Within HSE06 hybrid DFT, Au2NiGa (P4/mmm) (on the lattice of Ir2NiGa) is found to have a calculated band-gap energy of 0.00 eV. Within SCAN0, ordered Rb0.25K0.75NaS (I4mm, #107) is found to have a calculated band-gap energy of 4.46 eV. Within DFT-LDA, CdNi2AuN (P4/mmm, #123) is found to have a calculated band-gap energy of 0.00 eV. Within DD-RSH-CAM, Ag2NaIrH6 (Fm-3m, #225) is found to have a calculated band-gap energy of 4.71 eV.